* cubic TaGe (space group P213): r2SCAN meta-GGA bulk modulus 188 GPa